compound	symmetry	system	theory	remark	result
BaLaGaSe4	P2_1/m	-	r2SCAN+rVV10	has imaginary modes; without LO-TO splitting	top optical phonon 273 cm⁻¹
ScIn(BO3)2	R-3	CB electrons	HSE06 + SOC	-	Seebeck coefficient at 300 K (doping 1e+18 per cm³) -442 μV/K; Seebeck coefficient at 300 K (doping 1e+19 per cm³) -247 μV/K; Seebeck coefficient at 300 K (doping 1e+20 per cm³) -82 μV/K; Seebeck coefficient at 300 K (doping 1e+21 per cm³) -41 μV/K
Cu2MgSiS4	Pmn2_1	-	HSE06	-	electronic permittivity 5.46; refractive index 2.34; birefringence 0.066; reflectance below the gap 0.161; electronic polarisability 21.3 Å³ per formula unit
SrZnNi(PO4)2	P-1	-	r2SCAN+U and HSE06	-	static permittivity 8.5
RuTa2O7F	Cmmm	-	HSE06	-	electronic permittivity 8.76; refractive index 2.96; birefringence 1.787; reflectance below the gap 0.245; electronic polarisability 22.2 Å³ per formula unit
BaCaSn	P4/nmm	calculated at 300 K	r²SCAN	-	lattice thermal conductivity within one 100 nm grain (a) 1.7 W/(m K); lattice thermal conductivity within one 100 nm grain (b) 1.7 W/(m K); lattice thermal conductivity within one 100 nm grain (c) 1.3 W/(m K)
D022 VPt3	I4/mmm	at 300 K	r²SCAN	-	cubic forces at classical thermal displacements percent of harmonic 16; four phonon percent of heat carrying phonons scattering 8; tunnelling percent of conductivity 2
KBaPS4	Pnma	-	r2SCAN+rVV10	-	mean on site force constant (K) 19 N/m; mean on site force constant (Ba) 77 N/m; mean on site force constant (P) 384 N/m; mean on site force constant (S) 137 N/m